Computed values

We ran PBEsol on Co5Fe3Pt2 (space group P4/mmm, no. 123) (remark: doubtful) and found that its electronic DOS in a window of about ±0.2 eV centered on the Fermi energy is 0.798 states/eV per atom, its magnetocrystalline anisotropy per atom (positive favours an easy axis over an easy plane) is -0.545 meV per atom and its uniaxial magnetocrystalline anisotropy constant K_u (positive for easy axis) is -7.448 MJ/m³.

We ran LAK on Al4Co3Cu (space group P2/m, no. 10) (uniaxially strained by +3.6% along [001]) and found that its electronic DOS in a window of about ±0.2 eV centered on the Fermi energy is 0.483 states/eV per atom.

We ran LAK on AlMnV2 (space group P42/mmc, no. 131) and found that its electronic DOS in a window of about ±0.2 eV centered on the Fermi energy is 0.511 states/eV per atom.

When AgAsLiMnTe4 (space group I-4, no. 82) is calculated with PBEsol, the electronic DOS in a window of about ±0.2 eV centered on the Fermi energy is 0.199 states/eV per atom, the DOS spin polarization near E_F is 57.11 % and the largest atomic spin magnetic moment is 3.777 Bohr magnetons.